DFT results

Within r2SCAN, Y4Pd3Cu (space group Pmm2) is found to have a superconducting temperature at other mu star (0.10) of 0.00 K and a superconducting temperature at other mu star (0.16) of 0.00 K.